With rVV10, we obtain for C₂₅H₂₃NS in No. 5 (remark: doubtful) a CBM effective mass of 2.05 m0.

Calculations on Mo2 S2 Se1 Te1 in No. 156 (-3% biaxial strain parallel to (0001), zero out-of-plane strain) with rev-vdW-DF2 yield a CBM effective mass of 0.48 m0.

With r²SCAN, we obtain for Cu3 F1 S3 Te1 in No. 160 a CBM effective mass of 0.50 m0.

Calculations on Al1 Ga3 Se3 Te1 in No. 156 (under 4 GPa) with rev-vdW-DF2 yield a CBM effective mass of 0.36 m0.

With GGA-PBEsol, we obtain for germanium diselenide (GeSe₂) in No. 152 a CBM effective mass of 0.47 m0.

Calculations on Ge1 O8 Si1 Sn2 in No. 82 (using the Ti₂GeSiO₈ cell parameters) with r²SCAN yield a CBM effective mass of 0.29 m0.

With GLLB-SC, we obtain for C1 F2 Sc2 in No. 166 (under +1.5% shear between [112̄0] and [0001]) (remark: doubtful: the result may have an error that comes from the set-up or the analysis) a CBM effective mass of 0.75 m0.

Calculations on tritin tetroxide (Sn₃O₄) in No. 14 (under uniaxial strain of -1.5% in the [001] direction) with rev-vdW-DF2 yield a CBM effective mass of 0.57 m0.

Calculations on Ge2 Ni1 Pt1 Ti2 in No. 160 with LDA yield a CBM effective mass of 2.50 m0.

With GGA-PBEsol, we obtain for SrIn2O4 in Ama2 (+1.5% biaxial strain in the (001) plane, other dimensions held) a CBM effective mass of 0.30 m0.

Calculations on Al4 Ba1 Se4 Sr1 Te4 in No. 21 with r²SCAN yield a CBM effective mass of 0.44 m0.

With r²SCAN, we obtain for Mg4 O16 Te3 W1 in No. 5 (under biaxial strain of -3% in the (001) plane) a CBM effective mass of 0.63 m0.

Calculations on As1 Ba1 Cs1 in No. 189 with MS-B86bl yield a CBM effective mass of 0.21 m0.

Calculations on Cl6 K1 Na1 Sr2 in No. 146 (under biaxial strain of -1.6% in the (101̄0) plane) with r²SCAN yield a CBM effective mass of 0.45 m0.

Calculations on Al1 Cs1 Te2 in No. 15 with SCAN yield a CBM effective mass of 0.70 m0.

With HSE06, we obtain for Ba2Si3O8 in P21 (+1.5% biaxial strain in the (001) plane) a CBM effective mass of 0.46 m0.